Computed values

At the r2SCAN level, Cu₁₁Al₉ [P2/m, No. 10] shows a mass density of 5.78 g/cc, an energy relative to competing phases of 5 meV per atom, an energy of cohesion of 3.99 eV/atom and a DOS(E_F) of 0.21 per eV per atom.
According to r2SCAN+U, monoclinic Mo₉O₂₆ [P2/c, No. 13] has a mass density of 4.24 g/cc and an energy relative to competing phases of -1 meV per atom.
According to r2SCAN, Pt₂Ag₃ [R3̄m, No. 166] has a mass density of 14.65 g/cc, an energy relative to competing phases of 1 meV per atom, an energy of cohesion of 4.06 eV/atom and a DOS(E_F) of 0.37 per eV per atom.
At the r2SCAN level, LiLaSb₂ [P4/nmm, No. 129] shows a mass density of 6.01 g/cc, an energy relative to competing phases of -28 meV per atom, an energy of cohesion of 3.71 eV/atom and a DOS(E_F) of 0.18 per eV per atom.
At the r2SCAN+rVV10 level, Hg2TeS [R3m] shows a mass density of 7.75 g/cc, an energy relative to competing phases of 65 meV per atom, an energy of cohesion of 1.90 eV/atom and a DOS(E_F) of 0.04 per eV per atom.
According to r2SCAN, BaZn₂O₃ [Cmc2₁, No. 36] has a mass density of 5.85 g/cc, an energy relative to competing phases of 8 meV per atom and an energy of cohesion of 4.27 eV/atom.
At the r2SCAN level, NaHgPO₄ [Cmcm, No. 63] shows a mass density of 5.95 g/cc, an energy relative to competing phases of -29 meV per atom and an energy of cohesion of 4.22 eV/atom.
At the r2SCAN+rVV10 level, BaMn₂O₄ [P2₁/m, No. 11] shows a mass density of 5.41 g/cc, an energy relative to competing phases of 32 meV per atom and an energy of cohesion of 5.40 eV/atom.
According to r2SCAN, sigma-Ta₁₁Pt₄ has a mass density of 17.87 g/cc, an energy relative to competing phases of 2 meV per atom, an energy of cohesion of 7.82 eV/atom and a DOS(E_F) of 0.72 per eV per atom.
At the r2SCAN+rVV10 level, BaZnSb₂ [P4/nmm, No. 129] shows a mass density of 6.23 g/cc, an energy of cohesion of 3.13 eV/atom and a DOS(E_F) of 0.102 per eV per atom. In the lab, BaZnSb2 (SrZnBi2 type, I4/mmm) shows a density of 6.12 g/cm³ (single crystal, X-ray density, X-ray diffraction).
According to r2SCAN+rVV10, hcp hafnium has a mass density of 13.42 g/cc, an energy of cohesion of 6.69 eV/atom and a DOS(E_F) of 0.615 per eV per atom. Measurements on it find a density of 13.3 g/cm³ (hcp, 298 K) and a cohesive energy of 6.409 eV per atom (sublimation enthalpy to atoms).
At the r2SCAN level, NdZnGe [P63/mmc] shows a mass density of 7.18 g/cc, an energy relative to competing phases of -85 meV per atom and a DOS(E_F) of 0.30 per eV per atom.
At the r2SCAN level, Rb₂Zr₃Te₆ [C2/m, No. 12] shows a mass density of 5.16 g/cc, an energy relative to competing phases of 0 meV per atom, an energy of cohesion of 4.10 eV/atom and a DOS(E_F) of 0.47 per eV per atom.
According to r2SCAN+rVV10, LuBeGe [P6̄m2, No. 187] has a mass density of 8.53 g/cc, an energy relative to competing phases of -76 meV per atom, an energy of cohesion of 4.89 eV/atom and a DOS(E_F) of 0.32 per eV per atom.
At the r2SCAN+rVV10 level, KAgZrS₃ [Cmc2₁, No. 36] (spin polarization neglected) shows a mass density of 4.06 g/cc and an energy of cohesion of 4.57 eV/atom.
According to r2SCAN, Ru₂₈B₁₂O [P3m1, No. 156] (spin polarization neglected) has a mass density of 10.68 g/cc, an energy of cohesion of 6.29 eV/atom and a DOS(E_F) of 0.776 per eV per atom.